* hafnium zirconate in Pc, Ti atom occupying a Hf lattice site (Ti_Hf), polar orthorhombic phase, Hf and Zr in alternate (001) planes, charge -2, spin 1, about C1 symmetry, nucleus: O with 2 Zr at 2.11 to 2.18 Å, 1 Hf at 2.18 Å and 1 Ti at 2.19 Å, 2.19 Å from the atom with the most spin: DFT-HSE06 ¹⁷O A-tensor eigenvalue of smallest magnitude 1.36 MHz, ¹⁷O HFC principal value Aii (second largest in magnitude) 2.00 MHz, principal component of A(¹⁷O) with the largest absolute value 3.21 MHz, core-polarisation term of the isotropic ¹⁷O HFCC 0.21 MHz
* Si0.5Ge0.5(100)-(2×1), with one Cl on each dimer atom, reaction AsH3 → AsH2* + H*, 1.22 nm² cell, gas at 10 Pa: transition-state theory on optB88-vdW//r2SCAN+rVV10 (remark: r2SCAN+rVV10 missed its lab check on sticking probabilities; one random arrangement of the alloy; with estimated vibrations) common logarithm of the forward reaction rate coefficient (per second, from the adsorbed state) at 250 °C -3.9
* step from cyclo[C(CHC)CHCHCHCHCH]* and O* (initial state) to cyclo[C(CHC)CHCCHCHCH]* and OH* (final state) on the Ru(0001) facet: rev-vdW-DF2 (remark: not checked against measurements) energy change of the surface reaction, each species adsorbed on its own 1.03 eV
* amorphous SiO2 film surface with an areal OH density of 4.1/nm², RuO4 adsorbed on a full inhibitor layer of benzotriazole (bound by benzotriazole + OH* → C6H4N3* + H2O; 2.1 per nm²), less one molecule per cell,, 1.45 nm² cell: transition-state theory on r2SCAN+rVV10 (remark: not checked against measurements; one patch of a glass that a learned potential made; the reference layer relaxed to a lower form; the slab has a lower form; with estimated vibrations) Arrhenius activation energy of molecular desorption at 250 °C 0.38 eV, log10 of the desorption prefactor of the molecularly adsorbed species in s⁻¹ at 250 °C 15.4, log10(k_des/s⁻¹) for molecular desorption at 150 °C 10.9, log10(k_des/s⁻¹) for molecular desorption at 250 °C 11.7, log10(k_des/s⁻¹) for molecular desorption at 350 °C 12.3
* NH3 on O-precovered Mo(110) (half monolayer, threefold hollows, 2×1 periodicity), coverage 0.89 per nm², intact: r2SCAN+rVV10 shortest N_ads–Mo_surf bond distance 2.30 Å, largest-magnitude change in N-H bond length on adsorption (signed) 0.006 Å
* the aqueous cleavage of the Si-O bond of SiF3-OSi(OH)3 (a cluster model of SiO2) by H3PO4, 3 further explicit waters, etchant at 1 mol/L, associative path: PBE0-D3(BJ)/SMD//B3LYP-D4 (remark: this method missed its lab check) effective activation Gibbs energy at 25 °C (maximum rise above the lowest preceding minimum, reactants included) 44.6 kJ mol⁻¹, log10(k_Eyring/s⁻¹) per bond at 25 °C with 1 mol/L etchant 5.0
* polar o-phase (Pca21) HfO2 (011) film with 8 layers of metal ions and vacuum on both sides, polar axis c, with 1 × (O replaced by N on the positive face and O replaced by F on the negative face) per 37 Å² cell: r2SCAN+rVV10 (remark: not checked against measurements) mean cation–F bond length for 2-coordinate F on the negatively polarized surface 2.19 Å, average Bader charge of F bonded to 2 cations at the negative polar face -0.78 e, mean cation–O bond length for 2-coordinate O on the negatively polarized surface 2.02 Å, average Bader charge of O bonded to 2 cations at the negative polar face -1.27 e, mean cation–O bond length for 3-coordinate O on the negatively polarized surface 2.11 Å, average Bader charge of O bonded to 3 cations at the negative polar face -1.31 e
* hydrogen-terminated Si(110) surface, reaction Ga(CH3)3(g) + H* → Ga(CH3)2* + CH4(g) (exchange with a surface group; the two bonds swap partners) at a surface Si atom, 1.25 nm² cell: transition-state theory on HSE06-D3(BJ)//r2SCAN+rVV10 with a CCSD(T) cluster correction (remark: not checked against measurements) decadic logarithm of the rate of passage over the barrier (s⁻¹ per empty site) starting from gas at 1 Torr and 400 °C -8.4, decadic logarithm of the rate of passage over the barrier (s⁻¹ per empty site) starting from gas at 1 Torr and 600 °C -6.3, decadic logarithm of the rate of passage over the barrier (s⁻¹ per empty site) starting from gas at 1 Torr and 800 °C -5.0, decadic logarithm of the rate of passage over the barrier (s⁻¹ per empty site) starting from gas at 1 Torr and 1000 °C -4.1, log10 surface reaction rate constant (s⁻¹, from the adsorbed state, 400 °C) 0.5, log10 surface reaction rate constant (s⁻¹, from the adsorbed state, 600 °C) 3.1
* heavily doped InP (F-43m) with 3.7% substitution of In by Be ([Be] = 7.3×10²⁰ cm⁻³), periodic array of neutral dopants, at the undoped r2SCAN+rVV10 lattice, no spin-orbit coupling: DFT-r2SCAN (remark: not checked against measurements) p/NA 1
* adsorbate-free W (110) facet, N atom (bonded to 2 C and Hf) of intact adsorbed Hf(NMe2)4, coverage 0.88 per nm²: r2SCAN ΔSCF on r2SCAN+rVV10 geometries (remark: not checked against measurements; at best metastable, as a reacted form is lower) initial-state N 1s CLS (ref.: N bonded to 2 C and Hf in gas-phase TDMAHf, work function Φ of the adsorbate-free surface added) 1.71 eV
* e⁻ + CH2ClCH2Cl → [CH2Cl]⁻ + CH2Cl (DEA, gas phase), parent molecule: 1,2-dichloroethane: ωB97M-V//ωB97X-D3(BJ) (remark: not checked against measurements) Eth (thermochemical, 0 K) 3.01 eV
* gas-phase proton-transfer reaction Rh(CH2CHCH2)(CO)2 + HCl → RhCl(CO)2 + CH3CHCH2: CCSD(T)//ωB97X-D3(BJ) (remark: the same calculation in ωB97M-V missed its lab check on activation energies; a lower saddle may exist; its basis overbinds saddles with such heavy atoms, so the barrier is probably too low) ΔH‡(298 K) relative to separated reactants on the singlet surface 69.4 kJ mol⁻¹
* AlN(0001) surface with 3/4 of the topmost Al atoms terminated by NH2 and the remaining 1/4 by NH3, F atom (bonded to Al of the surface; accepting an H bond from N) of reacted XeF2 (split into Xe (with no bond to the surface), F (with no bond to the surface) and F (on Al)), coverage 1.00 per nm²: HSE06 ΔSCF on r2SCAN+rVV10 geometries (remark: not checked against measurements; the slab has an unscreened polarization field; other products may be lower) F 1s BE shift (reference: F attached to Xe in XeF2 vapor) -2.56 eV
* gas-phase dissociative electron attachment e⁻ + TiCpMe → TiMe⁻ + Cp: ωB97M-V//ωB97X-D3(BJ) (remark: not checked against measurements) Eth (thermochemical, 0 K) 3.58 eV
* baddeleyite (zirconium(IV) oxide), Re atom occupying a Zr lattice site (Re_Zr), net spin 2 μB at charge +1 and 3 μB at charge 0: DFT-HSE06 ΔQ in the one-dimensional configuration coordinate diagram (+1/0) 4.19 amu^½ Å, largest shift in atomic position between the relaxed +1 and 0 charge states 0.44 Å
* adsorbate-free Cu (111) facet, C atom (in C6H6N; bonded to H and 2 C; one of 4 alike) of the adsorbed product of the step aniline → NHPh* + H* (aniline dissociates at a bond to H), coverage 1.14 per nm²: r2SCAN ΔSCF on r2SCAN+rVV10 geometries (remark: not checked against measurements; the product may have lower forms) EB(C 1s) + φ(adsorbate-free surface) − EB(C 1s of aniline gas, site bonded to H and 2 C with heavy atoms at 1.39 and 1.40 Å) -0.83 eV, initial-state part of the C 1s shift (relative to C bonded to H and 2 C in gaseous aniline, 1.39 and 1.40 Å from its heavy neighbours, after adding the adsorbate-free surface's work function) 1.57 eV, final-state (screening) part of the C 1s shift (relative to C bonded to H and 2 C in gaseous aniline, 1.39 and 1.40 Å from its heavy neighbours, after adding the adsorbate-free surface's work function) -2.40 eV